DFT results

## MgAgAs-type ErAuSn
DFT-r2SCAN results
formation energy: -0.96 eV per atom

## Mg2PuOsO8 (space group Cmmm)
DFT-r2SCAN results
mean atomic volume: 11.7 A^3/atom

## Ca-Mg-Al compound Ca$_3$Mg$_7$Al$_2$ (space group #166)
DFT-r2SCAN results
C11: 53.8 GPa
C12: 29.3 GPa
C13: 19.5 GPa
C33: 80.4 GPa
C44: 27.8 GPa
C14: 5.7 GPa

## Ru-Nb-In compound Ru$_2$NbIn (space group #225)
DFT-r2SCAN results
Ru 4d orbital occupancy per atom: 7.4
Ru 4d-band center vs. E$_F$ (occupied states): -2.88 eV
Nb 4d orbital occupancy per atom: 3.9
Nb 4d-band center vs. E$_F$ (occupied states): -3.51 eV
In 5s orbital occupancy per atom: 1.0
In 5s-band center vs. E$_F$ (occupied states): -7.22 eV

## Fr$_3$PuO$_4$(OH)$_2$·3H$_2$O (space group #15)
r2SCAN+U results
energy above the convex hull: 0.0 meV/atom
volumetric mass density: 5.85 g/cm³

## CoPdCl$_4$ (cobalt palladium chloride) (space group #15)
r2SCAN+U+rVV10 results
magnetization M: 0.00 Bohr magnetons per atom

## Ti-Nb-Bi compound Ti$_4$Nb$_3$Bi (space group #123)
DFT-r2SCAN results
closest Ti–Nb contact distance: 2.82 Å
closest Ti–Bi contact distance: 2.94 Å

## Rb4CeAc3O8 (space group R-3m)
r2SCAN+U results
formation energy: -2.84 eV per atom

## Ti4Nb2Mo (space group P-1)
DFT-r2SCAN results
closest Ti–Mo contact distance: 2.62 Å
nearest-neighbour Nb–Nb distance: 2.72 Å

## AgVTeO6 (space group P-31c)
DFT-r2SCAN results
m$_e$*: 0.92 m0

## C$_8$H$_{24}$Ge$_2$InP (space group #2)
r2SCAN+rVV10 results
average Bader charge of In: 1.15 e
average Bader charge of Ge: 1.40 e
average Bader charge of C: -0.44 e
average Bader charge of P: -0.92 e
average Bader charge of H: 0.02 e

## Cs$_2$MnO$_4$ (cesium manganese oxide) (space group #9)
r2SCAN+U results
density of states effective mass for electrons: 8.8 m0
N$_c$ at 300 K: 6.5e+20 cm⁻³
splitting between the lowest CB and the next like-spin CB: 0.00 eV
spin splitting between the conduction band edges: 0.88 eV
hole effective mass: 14 m0
hole DOS effective mass: 11 m0

## Pd5ZnAl2 (space group I4/mmm)
DFT-r2SCAN results
interband part of Im ε(ω) at a photon energy of 0.5 eV: 29
interband part of Im ε(ω) at a photon energy of 0.75 eV: 19
interband part of Im ε(ω) at a photon energy of 1 eV: 26
interband part of Im ε(ω) at a photon energy of 1.25 eV: 27
interband part of Im ε(ω) at a photon energy of 1.5 eV: 18
interband part of Im ε(ω) at a photon energy of 2 eV: 14

## WMoSe$_2$S$_2$ (space group #164)
r2SCAN+rVV10 results
∂E$_g$/∂p: -25.4 meV/GPa
calculated band-gap deformation potential dE_g/d ln V: 1.02 eV
calculated direct band gap deformation potential ∂E$_g$,dir/∂ln V: -1.15 eV
bulk modulus: 40.2 GPa

## Rb$_2$GeB$_4$O$_9$ (space group #4)
DFT-r2SCAN results
m$_e$*: 0.60 m0

## Y-Ni-Ga compound YNiGa$_3$ (space group #62)
DFT-r2SCAN results
Ga 4p orbital occupancy per atom: 2.2
Ga 4p-band center vs. E$_F$ (occupied states): -3.39 eV

## Rb2Hg2PuTe4 (space group C2/m)
r2SCAN+rVV10 results
V$_{zz}$ at the Rb nucleus: 0.64 ×10²¹ V/m²
EFG asymmetry parameter η at the Rb site: 0.13
magnitude of e²qQ/h at the Rb site: 2.07 MHz
highest Rb NQR frequency: 1.04 MHz

## Mg$_4$NiSb (magnesium nickel antimonide) (space group #71)
DFT-r2SCAN results
interband part of Im ε(ω) at a photon energy of 0.5 eV: 31
interband part of Im ε(ω) at a photon energy of 0.75 eV: 28
interband part of Im ε(ω) at a photon energy of 1 eV: 29
interband part of Im ε(ω) at a photon energy of 1.25 eV: 25
interband part of Im ε(ω) at a photon energy of 1.5 eV: 28
interband part of Im ε(ω) at a photon energy of 2 eV: 26

## La$_2$CrTaN$_5$ (lanthanum chromium tantalum nitride) (space group #4)
DFT-r2SCAN results
magnetization M: 0.00 Bohr magnetons per atom

## Zr3Pt4Zn2 (space group C2/m)
DFT-r2SCAN results
density of electronic states at ε$_F$: 0.58 per eV per atom

## C$_2$H$_8$Ag$_2$ClN$_5$O$_3$S$_2$ (space group #2)
r2SCAN+SOC results
VB spin splitting: 0.00 meV
spin-splitting parameter α of the valence band: 0.00 eV Å
CB spin splitting: 0.00 meV
conduction-band spin-splitting coefficient α: 0.00 eV Å

## Sc-Pd-In compound Sc$_2$Pd$_9$In (space group #123)
DFT-r2SCAN results
bulk modulus: 159 GPa

## Ca2 Ge1 Rh1 Sn1 (space group C2/m)
DFT-r2SCAN results
resistivity–mean free path product along the worst axis: 67.5 ×10⁻¹⁶ Ω m²

## Cs2MgCd2Te4 (space group C2/m)
r2SCAN+rVV10 results
average Bader volume of Cs: 39.1 Å3
average Bader volume of Mg: 7.8 Å3
average Bader volume of Cd: 22.3 Å3
average Bader volume of Te: 48.2 Å3

## C12H18Br2N2O2 (space group P-1)
r2SCAN+rVV10 results
effective hole mass along a direction 20° from the a axis: 6.3 m0
effective mass of holes at an angle of 12° to [110]: 30 m0

## Sr2AuGa5 (space group Cmcm)
DFT-r2SCAN results
reflectance (λ = 450 nm): 58 %
reflectance (λ = 550 nm): 59 %
reflectance (λ = 633 nm): 57 %
reflectance (λ = 650 nm): 58 %

## Na3Dy3HfS8 (space group R-3m)
DFT-r2SCAN results
ab-plane hole mass: 0.65 m0
effective mass of holes in the c direction: 4.7 m0

## Zn$_3$Cr$_3$O$_8$ (zinc chromium oxide) (space group #166)
r2SCAN+U results
magnetization M: 0.57 Bohr magnetons per atom

## V-Ir-Pt compound V$_3$IrPt$_2$ (space group #123)
DFT-r2SCAN results
rigidity modulus: 135 GPa
Young's modulus E: 340 GPa
Poisson's ratio: 0.26
volumetric mass density: 14.5 g/cm³
bulk modulus: 235 GPa
universal anisotropic index: 0.75

## Ti-Ni-In compound Ti$_2$Ni$_3$In$_2$ (space group #166)
DFT-r2SCAN results
calculated band gap E$_g$: 0.00 eV

## Sr-Ca-Ir compound Sr$_2$Ca$_6$Ir (space group #225)
DFT-r2SCAN results
reflectance (λ = 450 nm): 49 %
reflectance (λ = 550 nm): 58 %
reflectance (λ = 633 nm): 60 %
reflectance (λ = 650 nm): 62 %

## KLiWO4·H2O (space group Pbca)
DFT-r2SCAN results
electron effective mass m$_e$* along the b direction: 6.6 m0
effective electron mass in the c direction: 11 m0
effective mass of electrons along the crystallographic a axis: 14 m0